Computed values

When Mo(CO)6 adsorbed on a full inhibitor layer of acetic acid (bound by AcOH + OH* → C2H3O2* + H2O; 5.4 per nm²) on amorphous Al2O3 with 7.2 OH per nm² (1.11 nm² cell) is calculated with r2SCAN+rVV10 (remark: one patch of a glass that a learned potential made; the reference layer relaxed to a lower form; the slab has a lower form), the minimum O(molecule)–Al(surface) distance is 3.28 Å, the height of the precursor Mo atom above the topmost heavy atom of the undisturbed layer is 2.1 Å and the net Bader charge of the adsorbed molecule is -0.02 e.